Computed values

revTPSS gives Hf$_4$Ti$_4$BiAsSb$_2$ in Amm2, No. 38 (remark: doubtful: it includes the strain energy of another functional's geometry) an energy of mixing from Hf2Ti2BiSb and Hf2Ti2AsSb in the I4mm structure of 27.85 meV/atom.